First-principles data

Task: estimate the HISS result for a near-interface V_O–H defect in the m-HfO₂(001)/a-SiO₂ stack (d = 2.5 Å from interface 1 into m-HfO₂) (remark: one site in one model; includes a wider rearrangement of the stack; not checked against measurements).
Answer: energy required to remove the H atom to a free neutral atom at fixed defect charge -1 3.12 eV and binding energy (positive if bound) relative to a free H atom (Fermi level at the CBM of monoclinic HfO2) 2.89 eV

Q: What does r²SCAN give for an H-decorated V_Si near the Si₃N₄/Si(001) interface (3.8 Å on the silicon side of interface no. 1) (remark: one site in one model; includes a wider rearrangement of the stack; the passivant doesn't stay bonded at the defect; its rebonding leaves an atom further out short of a bond; not checked against measurements)?
A: The energy required to remove the H atom to a free neutral atom at fixed defect charge +2 is 2.77 eV.

Task: estimate the HISS result for an O vacancy with added H near the interface of SiO2 on the polar faces of GaN (2.5 Å into the amorphous SiO2 from interface 1, the Ga face, (0001), of GaN against SiO2) (remark: one site in one model; the passivant doesn't stay bonded at the defect; not checked against measurements).
Answer: energy required to remove the H atom to a free neutral atom at fixed defect charge +1 4.07 eV and hydrogen binding energy referenced to the isolated atom in the n-type limit (Fermi energy at the CBM of GaN, positive if favorable) 3.39 eV

Task: estimate the HISS result for an O dangling bond (backed by one Si) with added H near the interface of SiO2 on Si(111) (d_int = 4.2 Å (in a-SiO₂, from interface #1)) (remark: one site in one model; the defect moves or rebonds away from this site; its rebonding leaves an atom further out short of a bond; a lower structure may be missing; the same calculation in HSE06 missed its lab check).
Answer: energy required to remove the H atom to a free neutral atom at fixed defect charge 0 2.70 eV, binding energy referenced to a single H atom in vacuum (Fermi level midway between the Si VBM and CBM, positive for exothermic binding) 2.70 eV and binding energy E_b with respect to a free H atom (E_F at the Si CBM, E_b > 0 if bound) 2.70 eV

Task: estimate the HSE06 result for defect complex of W_Ga and H near the interface of amorphous SiO₂ on amorphous InGaZnO₄ (d_int = 0.3 Å (in a-InGaZnO₄, from interface #1)) (remark: one site in one model; the passivant doesn't stay bonded at the defect; includes a wider rearrangement of the stack; not checked against measurements).
Answer: energy required to remove the H atom to a free neutral atom at fixed defect charge +1 2.23 eV

Task: estimate the HISS result for an H-decorated N dangling bond with two Si neighbours near the interface of Si₃N₄ on the polar surfaces of GaN (depth 2.7 Å in a-Si₃N₄ from interface 1 with the Ga face (0001) of GaN) (remark: one site in one model; the carrier is trapped on other atoms nearby; a lower structure may be missing; a form with H as a separate proton is probably lower; not checked against measurements).
Answer: energy required to remove the H atom to a free neutral atom at fixed defect charge 0 5.10 eV

Q: What does r²SCAN give for a V_As–H complex near the pseudomorphic In₀.₅Ga₀.₅As/InP(001) interface (0.8 Å deep in In₀.₅Ga₀.₅As, measured from interface 1) (remark: one site in one model; its depth differs with its charge; not checked against measurements)?
A: The energy required to remove the H atom to a free neutral atom at fixed defect charge +2 is 3.00 eV.

Task: estimate the r²SCAN result for C-site B complexed with H in the vicinity of the interface between SiO₂ and basal-plane 4H-SiC (depth 3.8 Å in the 4H-SiC, SiO₂ on Si-face (0001), interface 1) (remark: one site in one model; not checked against measurements).
Answer: energy required to remove the H atom to a free neutral atom at fixed defect charge 0 2.61 eV, energy required to remove the H atom to a free neutral atom at fixed defect charge -1 0.02 eV, binding energy with respect to free atomic hydrogen (positive when bound) for E_F at the valence band edge of 4H-SiC 2.61 eV and BE w.r.t. free H atom (positive = bound, midgap E_F in 4H-SiC) 1.70 eV